| Crystal | Symmetry | System | Method | Remark | Number of unpaired electrons in the +3 charge state | Number of unpaired electrons in the +2 charge state | Number of unpaired electrons in the +1 charge state |
|---|---|---|---|---|---|---|---|
| AlInN2 | I-42d, No. 122 | V(N) | r²SCAN with HSE06 band edges | further charges may be stable | 0.00 | 1 | 0.00 |